formula, space group, case, method, remark, result
ordered Mg₀.₅Zn₀.₅Se, #115, "As at the Mg position, ordered alloy", DD-RSH-CAM, -, acceptor ionization energy (0/-1) 2.89 eV; (0/-1) thermodynamic transition level below the conduction band edge 0.86 eV
bulk ZrF₄ crystal, C2/c, etch reaction ZrF4(s) + 2 NMe3(g) → ZrF4(NMe3)2(g), r²SCAN+rVV10, -, overall energy of reaction per atom etched 0.37 eV
CuCl(110), -, "reaction Cu(OiPr)* → Cu vacancy + Cu(OiPr)(g) at a top Cu atom (originally bonded to 3 Cl), 1.60 nm² surface cell", r²SCAN+rVV10, "not checked against measurements; the whole slab distorted, so it may not be the real surface", energy cost of releasing the etch product from the surface into the gas phase 3.58 eV
wurtzite aluminum nitride, #186, "N self-interstitial adjacent to the N self-interstitial, charge -2, Cs symmetry, atom: the defect's N with the shorter distance to its nearest N, with 1 N and 4 Al as neighbours", r²SCAN, -, "maximum eigenvalue of the atom's 3×3 on-site Hessian block (all other atoms frozen) 41.2 eV/Å²; on-site IFC (intermediate axis, other atoms fixed) 25.4 eV/Å²; on-site force constant along the softest direction (all other atoms fixed) 5.82 eV/Å²"
gaseous HNEt2, -, name: diethylamine, G0W0@ωB97X-D3(BJ)//ωB97X-D3(BJ), not checked against measurements, "IE of occupied level 12, numbered from the top with degenerate levels merged 20.2 eV; IE of occupied level 13, numbered from the top with degenerate levels merged 20.3 eV; IE of occupied level 14, numbered from the top with degenerate levels merged 23.1 eV; IE of occupied level 15, numbered from the top with degenerate levels merged 24.5 eV; IE of occupied level 16, numbered from the top with degenerate levels merged 28.1 eV"
gaseous WCp(CO)2(NO), -, name: dicarbonyl(cyclopentadienyl)(nitrosyl)tungsten, binary-encounter-Bethe (BEB) theory on G0W0 levels//ωB97X-D3(BJ), not checked against measurements, maximum total electron ionization cross section σ_max 26.8 Å²; electron energy at the ionization cross section maximum 78 eV
"a rearranged form of fluorinated β-Ga2O3(010), with terminal F and bridging F, after replacing 2.2 O per nm² by 2 F each", -, 1.37 nm² cell, r²SCAN+rVV10, "a rebuilt layer, which a real surface needn't reach", "mean Bader charge on the unmodified surface, lifted Ga bonded to 1 added F 2.13 e; average Bader atomic charge after the modification, for lifted surface Ga bonded to 1 of the added F 2.10 e; mean length of the intact back bonds to F, O before the modification (lifted surface Ga bonded to 1 F of the added atoms) 1.949 Å; mean length of the intact back bonds to F, O after the modification (lifted surface Ga bonded to 1 F of the added atoms) 1.835 Å"
"single Hf adatom on bare CoSi2(111), ending in a Si-Co-Si trilayer", -, -, r²SCAN+rVV10, -, "shortest distance to an Co atom at the transition state of the lowest-barrier hop 2.24 angstrom; Δz from the clean surface's topmost atom, at the saddle point of the hop with the lowest activation energy 1.41 angstrom; Bader charge at the saddle point of the lowest-barrier hop 1.26 e; absolute value of the Hirshfeld-projected spin moment on the adatom, easiest-hop TS 0.00 μ_B"
aluminum antimonide, #216, "substitutional Te on the Sb site at the Al-core 30° Shockley partial, Burgers vector 1/6⟨112⟩, line along ⟨110⟩, glide plane (111), core structure: glide set, with its core atoms paired along the line, one defect per 17.5 Å of line", HSE06 on r²SCAN geometries, not checked against measurements, "stable q (core site, E_F − E_V = E_g/2) 1 e; thermodynamically stable defect charge state in bulk, midgap Fermi level 1 e"
ditantalum silicide, #140, "unsupported 1.17-nm-thick nanosheet with (101) faces, made, slab of 18 atomic layers cleaved to leave Ta 0.34 Å above the underlying Si plane on each face", PBEsol on rescaled r²SCAN geometries, this method missed its lab check on elements' work functions, work function Φ 4.09 eV
reaction TiCpCl3* → Ti(cyclo[CCHCHCHCH])Cl3* + H* on Al-terminated Al3Ti(110) precovered with 7.1 CH3 per nm², -, surface cell area 1.4 nm², rev-vdW-DF2, the layer has a lower arrangement that the search missed; the search may have missed a lower arrangement of the layer; the layer is metastable, "d_TS(C-H), breaking bond 1.37 angstrom; ν‡ (magnitude of the imaginary frequency, fixed slab) 973 cm-1; ZPE correction to the forward barrier -0.22 eV"
interstitial O near the interface of SiO2 on Si(001) (model 3), -, "6.7 Å into the Si from interface 2, bonded to 2 Si at charge 0", TASK, one site in one model; shallow levels aren't counted, stable charge state throughout the Si band gap 0.00 e
monoclinic hafnium oxide, #14, "Cd at the Hf position, charge -1, spin 1/2, about C1 symmetry, nucleus: Hf with 7 O at 1.98 to 2.31 Å, 4.69 Å from the atom with the most spin", PBEsol on HSE06 geometries, this charge is never the stable one; the isotropic part lacks core polarization, Hf-177 isotropic HFCC 10.8 MHz; ¹⁷⁷Hf dipolar HFC A_dip (A∥ = A_iso + 2A_dip) 1.70 MHz
Co diffusion along the coincidence interface of Cu(111) with Ta-terminated trigonal Ta2N(0001), -, "lattices matched 13:9 by surface cells, in-plane rotation 13.9°, Ta₂N lattice strained to fit by -1.2% and -1.2%", PBEsol, the same calculation in r2SCAN missed its lab check; an idealized interface, E(substitutional Co) − E(most stable Co state there) 0.00 eV; substitutional cobalt–copper vacancy pair energy relative to the most stable cobalt state there 0.32 eV
atomic F adsorbed on Si-terminated NbSi2(10-12) precovered with 5.2 Cl per nm², -, 1.53 nm² cell, rev-vdW-DF2, -, "shortest F-Si distance (adsorbate F, surface Si) 1.63 angstrom"
amorphous In-Ga-O with In:Ga = 1:1, -, "O atom (bonded to 3 In and 1 Ga; 3.02 Å from the defect) at an O vacancy holding one H (charge -1; as H on metal; the missing O was bonded to 1 In and 3 Ga; nearest metals In at 1.5 Å, Ga at 1.7 Å, Ga at 2.1 Å, Ga at 2.7 Å and Ga at 3.0 Å)", r²SCAN, "not checked against measurements; a learned potential made the glass; metals trap two of the electrons, and in HSE06 such forms are almost never as stable as charge +1; includes a lasting rearrangement of the glass; without the cell's charged background, about 0.2 eV higher per unit of positive charge; with the core hole its sign may differ", initial-state chemical shift of the O 1s binding energy from its mean in the defect-free film 0.48 eV; initial-state O 1s core-level binding energy shift relative to the same atom in the defect-free structure -0.27 eV